Simulation summary

ZrTaSi2 (space group Pmm2)
functional: revPBE
remark: doubtful: it includes the strain energy of another functional's geometry
formation energy per atom: -0.36 eV/atom